Simulation summary

With r2SCAN+rVV10, we obtain for Ni(001) on a Si2N2O(110) substrate (remark: this method failed its lab check) a reversible work per unit area to separate the interface into two free surfaces of 2.30 J/m², an interfacial work of adhesion (bounded above by 2γ of the metal) of 2.30 J/m² and a Young contact angle θ_Y of 102 degrees. With r2SCAN+rVV10, we obtain for a WC(10-10) (P-6m2)/LaMg2(100) (Fd-3m) junction a work per unit area to separate the interface into two free surfaces of 3.20 J/m², a shortest interatomic distance across the interface of 2.27 Å and a work function difference (WC minus LaMg2) of 2.45 eV. With r2SCAN+rVV10, we obtain for a CsBr(110) (Pm-3m)/GeSe(001) (Pnma) junction a work per unit area to separate the interface into two free surfaces of 0.23 J/m², a shortest interatomic distance across the interface of 3.16 Å and an interface dipole Δ of -0.65 eV. Calculations on a TiIr3(110) (Pm-3m)/ThNiSn(110) (F-43m) junction with r2SCAN+rVV10 (remark: this method failed a lab check: work of separation) yield a work per unit area to separate the interface into two free surfaces of 4.01 J/m². With r2SCAN+rVV10, we obtain for P63/mmc MoS2(0001) on R-3m SrNiF6(11-20) a work per unit area to separate the interface into two free surfaces of 0.35 J/m², a shortest interatomic distance across the interface of 2.83 Å and an interface dipole Δ of -1.95 eV. With r2SCAN+rVV10, we obtain for an Ag2O3(110) (Fdd2)/GeTe(111) (Fm-3m) junction a work per unit area to separate the interface into two free surfaces of 3.16 J/m², a shortest interatomic distance across the interface of 1.73 Å and an interface dipole Δ of 1.66 eV. With r2SCAN+rVV10, we obtain for a PdHg(101) (P4/mmm)/NdS(100) (Fm-3m) junction a work per unit area to separate the interface into two free surfaces of 1.46 J/m², a shortest interatomic distance across the interface of 2.45 Å and a work function difference (PdHg minus NdS) of 2.40 eV. Calculations on a Cu2SnTe3(010) (Imm2)/Lu2O3(110) (Ia-3) junction with r2SCAN+rVV10 (remark: this method failed a lab check: work of separation) yield a work per unit area to separate the interface into two free surfaces of 0.54 J/m². With r2SCAN+rVV10, we obtain for Pt(111) on Sn-ended Ti2SnC(0001) (211 MAX structure) (remark: this method failed its lab check) a reversible work per unit area to separate the interface into two free surfaces of 3.57 J/m², an interfacial work of adhesion (bounded above by 2γ of the metal) of 3.57 J/m² and a Young contact angle θ_Y of 45 degrees. Calculations on a NdHg(100) (Pm-3m)/YOF(0001) (R-3m) junction with r2SCAN+rVV10 (remark: this method failed a lab check: work of separation) yield a work per unit area to separate the interface into two free surfaces of 0.63 J/m². With r2SCAN+rVV10, we obtain for a TeO2(100) (P41212)/Lu2SiO5(11-1) (C2/c) junction a work per unit area to separate the interface into two free surfaces of 1.02 J/m², a shortest interatomic distance across the interface of 2.17 Å and an interface dipole Δ of 0.19 eV. Calculations on a CaMoO4(101) (I41/a)/OsAs2(001) (Pnnm) junction with r2SCAN+rVV10 yield a work per unit area to separate the interface into two free surfaces of 0.80 J/m², a shortest interatomic distance across the interface of 2.09 Å and an interface dipole Δ of -1.55 eV. With r2SCAN+rVV10, we obtain for I-42m Cu2ZnGeSe4(101) on P63/mmc GaSe(0001) a work per unit area to separate the interface into two free surfaces of 0.20 J/m², a shortest interatomic distance across the interface of 3.43 Å and an interface dipole Δ of -0.01 eV. With r2SCAN+rVV10, we obtain for a CsCl(100) (Pm-3m)/Pb2ZrTiO6(110) (I4mm) [perovskite (100)] junction a work per unit area to separate the interface into two free surfaces of 0.56 J/m², a shortest interatomic distance across the interface of 2.62 Å and an interface dipole Δ of 0.01 eV. Calculations on a NbIr(101) (P4/mmm)/Si2N2O(010) (Cmc21) junction with r2SCAN+rVV10 (remark: this method failed a lab check: work of separation) yield a work per unit area to separate the interface into two free surfaces of 3.47 J/m². With r2SCAN+rVV10, we obtain for P3121 Te(10-10) on I41/amd ZrSiO4(100) a work per unit area to separate the interface into two free surfaces of 0.39 J/m², a shortest interatomic distance across the interface of 3.08 Å and an interface dipole Δ of -0.84 eV. With r2SCAN+rVV10, we obtain for W(110) on ZrO2(111) (baddeleyite structure) (remark: this method failed a lab check: a work of adhesion's change between two substrates) a reversible work per unit area to separate the interface into two free surfaces of 1.80 J/m², an interfacial work of adhesion (bounded above by 2γ of the metal) of 1.80 J/m² and a Young contact angle θ_Y of 123 degrees. With r2SCAN+rVV10, we obtain for a SrTl(100) (Pm-3m)/BaB2O4(11-20) (R3c) junction (remark: this method failed a lab check: work of separation) a work per unit area to separate the interface into two free surfaces of 0.67 J/m². With r2SCAN+rVV10, we obtain for I4/mmm ZrAl3(001) on Fm-3m NaF(100) (remark: this method failed a lab check: work of separation) a work per unit area to separate the interface into two free surfaces of 0.35 J/m². With r2SCAN+rVV10, we obtain for TiAl(101) on a Hf-terminated SrHfO3(010) substrate (remark: this method failed a lab check: a work of adhesion's change between two substrates) a reversible work per unit area to separate the interface into two free surfaces of 1.56 J/m², an interfacial work of adhesion (bounded above by 2γ of the metal) of 1.56 J/m² and a Young contact angle θ_Y of 104 degrees. Calculations on I-42d CuAlS2(110) on I-43d Bi4Ge3O12(110) with r2SCAN+rVV10 yield a work per unit area to separate the interface into two free surfaces of 0.95 J/m², a shortest interatomic distance across the interface of 1.75 Å and an interface dipole Δ of 1.31 eV. With r2SCAN+rVV10, we obtain for a W(100) (Pm-3n)/MgCN2(01-12) (R-3m) junction (remark: this method failed a lab check: work of separation) a work per unit area to separate the interface into two free surfaces of 1.44 J/m². With r2SCAN+rVV10, we obtain for a CdP2(110) (Pna21)/HfO2(210) (Pca21) junction a work per unit area to separate the interface into two free surfaces of 1.11 J/m², a shortest interatomic distance across the interface of 2.16 Å and an interface dipole Δ of 0.56 eV. Calculations on a MnPt(001) (P4/mmm)/Pb2ZrTiO6(110) (I4mm) [perovskite (100)] junction with r2SCAN+rVV10 (remark: this method failed a lab check: work of separation) yield a work per unit area to separate the interface into two free surfaces of 1.95 J/m². Calculations on an Y2C(10-14) (R-3m)/TaN(10-11) (P-62m) junction with r2SCAN+rVV10 yield a work per unit area to separate the interface into two free surfaces of 2.33 J/m², a shortest interatomic distance across the interface of 2.15 Å and a work function difference (Y2C minus TaN) of -1.21 eV. Calculations on a CaF2(110) (Fm-3m)/BaSiO3(001) (P212121) junction with r2SCAN+rVV10 yield a work per unit area to separate the interface into two free surfaces of 0.98 J/m², a shortest interatomic distance across the interface of 2.26 Å and an interface dipole Δ of -0.06 eV. Calculations on a ScGe(010) (Cmcm)/BaTiO3(11-20) (R3m) junction with r2SCAN+rVV10 (remark: this method failed a lab check: work of separation) yield a work per unit area to separate the interface into two free surfaces of 1.49 J/m². With r2SCAN+rVV10, we obtain for a MoSi2(110) (I4/mmm)/KMgH3(110) (Pm-3m) junction (remark: this method failed a lab check: work of separation) a work per unit area to separate the interface into two free surfaces of 1.56 J/m². With r2SCAN+rVV10, we obtain for a Pd7Se2(100) (P21/c)/WS2(0001) (P63/mmc) junction (remark: this method failed a lab check: work of separation) a work per unit area to separate the interface into two free surfaces of 0.87 J/m². With r2SCAN+rVV10, we obtain for a LiTl(100) (Pm-3m)/Nb3Ge(100) (Pm-3n) junction a work per unit area to separate the interface into two free surfaces of 2.19 J/m², a shortest interatomic distance across the interface of 2.80 Å and a work function difference (LiTl minus Nb3Ge) of 0.18 eV. With r2SCAN+rVV10, we obtain for P63/mmc AuSn(10-11) on Fm-3m SrSe(100) (remark: this method failed a lab check: work of separation) a work per unit area to separate the interface into two free surfaces of 0.73 J/m². With r2SCAN+rVV10, we obtain for Pnna BiNbO4(010) on R-3c Al6Ge5(10-11) a work per unit area to separate the interface into two free surfaces of 2.11 J/m², a shortest interatomic distance across the interface of 1.76 Å and an interface dipole Δ of -1.60 eV.